Simulation summary

crystal  symmetry  case  theory  remark  result
Aurivillius-phase SrBi2Ta2O9  Cmc2_1, #36  Ar interstitial  DD-RSH-CAM  -  dNN(Ar–O) at q = 0 2.68 Å
HfZrO4  Cmmm, #65  Ar interstitial  r2SCAN meta-GGA  this charge state isn't settled  dNN(Ar–O) at q = -2 2.43 Å